r2SCAN predicts that a molecule of O2 occupying an interstice in an amorphous oxide of In and Ga in the atomic ratio 1:5 (charge -1, as a superoxide ion, with O bonded to In at 2.30 Å, and O bonded to Ga at 2.14 Å) (remark: a learned potential made the glass) has a O-O bond length of 1.318 Å, a highest harmonic wavenumber of the defect's atoms, with the host held of 1199 cm-1 and a mean Bader charge of that O of -0.38 e.